DFT results

Within PET-OMat-S (machine-learned potential), intermetallic MnCo (Pm3̄m) ((111) biaxial strain, ε = +3%) is found to have a total energy per atom referenced to zero strain of 22.23 meV atom⁻¹ and an average in-plane stress (tensile positive) of 10.06 GPa.

WMoS₂Te₂ (P6̄m2) (-4.5% strain applied along the [11̄00] axis) was studied in rev-vdW-DF2, where its total energy per atom referenced to zero strain equals 24.73 meV atom⁻¹ and its axial stress under uniaxial loading (tensile positive) equals -8.171 GPa.

InGa₅P₅As (P3m1) (-1% strain applied along the [0001] axis) was studied in revPBE, where its total energy per atom referenced to zero strain equals 0.972 meV atom⁻¹ and its axial stress under uniaxial loading (tensile positive) equals -1.317 GPa.

Within DFT (PBEsol), Sn₃Si₅ (tin silicide) (Cmm2) (+1% strain applied along the [100] axis) is found to have a total energy per atom referenced to zero strain of 0.721 meV atom⁻¹ and an axial stress under uniaxial loading (tensile positive) of 1.009 GPa.

A free-standing 2D crystal of SnGeS₂TeSe (+3% in-plane uniaxial strain perpendicular to the shortest lattice vector) was studied in PET-OMAD-S (machine-learned potential), where its total energy per atom referenced to zero strain equals 5.912 meV atom⁻¹ and its in-plane uniaxial stress (+ tensile, − compressive) equals 1.596 N/m.

Within MACE-MPA-0 (machine-learned potential), intermetallic FeCoPd (P3m1) (-2% strain applied along the [0001] axis) is found to have a total energy per atom referenced to zero strain of 4.340 meV atom⁻¹ and an axial stress under uniaxial loading (tensile positive) of -5.342 GPa.

Ba₂HfPbO₆ (barium hafnium lead oxide) (P4/mmm) (-2.4% strain applied along the [001] axis) was studied in PET-OMAD-S+D3(BJ) (machine-learned potential), where its total energy per atom referenced to zero strain equals 7.125 meV atom⁻¹ and its axial stress under uniaxial loading (tensile positive) equals -6.707 GPa.

RuCo₂NiSi₈ (ruthenium cobalt nickel silicide) (C2/m) ((010) biaxial strain, ε = -1%) was studied in revPBE, where its total energy per atom referenced to zero strain equals 1.740 meV atom⁻¹ and its average in-plane stress (tensile positive) equals -2.336 GPa.

CdHfAs₂O₈ (I4̄m2) ((001) biaxial strain, ε = -2.4%) was studied in CHGNet 0.3.0 (machine-learned potential), where its total energy per atom referenced to zero strain equals 8.189 meV atom⁻¹ and its average in-plane stress (tensile positive) equals -4.824 GPa.

A free-standing 2D crystal of MoS₂ (molybdenum sulfide) (biaxial in-plane strain ε = +1%) was studied in DFT (PBE), where its total energy per atom referenced to zero strain equals 2.795 meV atom⁻¹ and its mean normal membrane stress (tension positive) equals 1.587 N/m.

Within DFT (PBEsol), Pb2SeTe (Pmc21) (+3% biaxial strain in the (100) plane) (remark: doubtful) is found to have a total energy per atom referenced to zero strain of 9.656 meV atom⁻¹.

Sn₂SiGe₃ (Imm2) ((001) biaxial strain, ε = -1%) was studied in GFN1-xTB (tight binding), where its total energy per atom referenced to zero strain equals 1.424 meV atom⁻¹ and its average in-plane stress (tensile positive) equals -0.893 GPa.